| crystal | symmetry | system | functional | result |
|---|---|---|---|---|
| AlHf2N3 | Immm, #71 | lattice parameters set to Hf2ZrN3 values | PBEsol | calculated band gap 0.00 eV |
| Ca2Cd3Se4Te | Cm | - | HSE06 | shortest Cd nearest-neighbour distance 2.701 Å; longest Cd bond length in the first coordination shell 3.033 Å |
| RhSc2Zn3 | R-3m, #166 | - | PET-OMat-S (machine-learned potential) | E_f -0.52 eV per atom |
| NbVW | P-3m1, #164 | - | LDA | mean density of states in a window of roughly ±0.2 eV centred on EF 1.124 states/eV per atom |
| Pt2B | P4/mmm | - | SevenNet-l3i5 (machine-learned potential) | frequency of the highest optical mode at Γ in the computed cell 241.4 cm⁻¹ |
| Li2Ga2S3Se | C2 | - | PBEsol | hole eff. mass (directional harmonic avg.) 0.550 m₀; G_VRH 20.47 GPa; VRH-averaged elastic modulus E 53.26 GPa; frequency of the highest optical mode at Γ in the computed cell 379.1 cm⁻¹; isotropic Poisson ratio (VRH) 0.301; polycrystalline longitudinal sound velocity 4.648 km s⁻¹ |
| Al2N3Sc | I-4m2, #119 | +2% [001] uniaxial strain, lateral dimensions fixed | mBJ | calculated min. direct gap 3.704 eV |
| Mg3O8Ti2Zn | R-3m, #166 | - | PBEsol | Debye temperature from elastic constants 654.2 K |